According to r²SCAN+rVV10, the ligand transfer O* + NbF5 → O-NbF4* + F*, which hands F to a top Mg atom (originally bonded to 5 O) on clean MgO(100) (1.41 nm² surface cell) (remark: the saddle may be that of another motion) has a Bader charge of the reacting Mg atom at the transition state of 1.76 e, a Bader charge of the reacting O atom at the transition state of -1.43 e, a Bader charge of the reacting Nb atom at the transition state of 3.00 e and a Bader charge of the reacting F atom at the transition state of -0.91 e.